PET-OMat-S (machine-learned potential) predicts that the Co-Pd-Ni compound CoPdNi (space group P3m1, trigonal) has an enthalpy of formation of 0.07 eV/atom.
MACE-MPA-0 (machine-learned potential) predicts that Hf4CN (space group P-421m) (2 + 2 superlattice) has an enthalpy of formation of -0.98 eV/atom.